Calculated properties

* non-crystalline InGaZnO4 formed by cooling at 270 kelvin per picosecond, O atom (of those within 4 Å) whose 1s level changes most at interstitial H (charge -1): HSE06 ΔSCF on r²SCAN geometries (remark: not checked against measurements; a learned potential made the glass; some sites aren't minima in HSE06; some sites include a lasting rearrangement of the glass; most sites probably have a lower form) site-to-site variation (1σ) in the O 1s core-level shift across 32 sites 0.41 eV
* amorphous In-Ga-Zn-O (In:Ga:Zn = 1:1:4), O atom (of those within 4 Å) whose 1s level changes most at an O vacancy (charge +2): LAK ΔSCF on r²SCAN geometries (remark: not checked against measurements; a learned potential made the glass; some sites include a lasting rearrangement of the glass) site-to-site variation (1σ) in the O 1s core-level shift across 16 sites 0.45 eV
* amorphous In-Ga-Zn-O (In:Ga:Zn = 1:3:6), O atom (of those within 4 Å) whose 1s level changes most at an O vacancy (charge +2): LAK ΔSCF on r²SCAN geometries (remark: not checked against measurements; a learned potential made the glass; some sites aren't minima in HSE06; some sites include a lasting rearrangement of the glass) site-to-site variation (1σ) in the O 1s core-level shift across 17 sites 0.48 eV
* amorphous In-Ga-Zn-O (In:Ga:Zn = 3:2:1), hydroxyl's O at interstitial H (charge -1; with two electrons trapped on metals): r²SCAN ΔSCF (remark: a learned potential made the glass; some sites may ionize in a larger cell; some sites include a lasting rearrangement of the glass; most sites are probably less stable than at charge +1) site-to-site variation (1σ) in the O 1s core-level shift across 8 sites 0.30 eV
* non-crystalline Ga2O3, hydroxyl's O at interstitial H (charge +1): HSE06 ΔSCF on r²SCAN geometries (remark: a learned potential made the glass; some sites include a lasting rearrangement of the glass) site-to-site variation (1σ) in the O 1s core-level shift across 16 sites 0.37 eV
* amorphous In-Ga-Zn-O (In:Ga:Zn = 4:2:3), hydroxyl's O at an O vacancy holding two H (charge +2): LAK ΔSCF on r²SCAN geometries (remark: a learned potential made the glass) site-to-site variation (1σ) in the O 1s core-level shift across 6 sites 0.32 eV
* amorphous In-Ga-Zn-O (In:Ga:Zn = 1:4:1), O atom (of those within 4 Å) whose 1s level changes most at an O vacancy (charge +2): HSE06 ΔSCF on r²SCAN geometries (remark: not checked against measurements; a learned potential made the glass; some sites include a lasting rearrangement of the glass) site-to-site variation (1σ) in the O 1s core-level shift across 8 sites 0.61 eV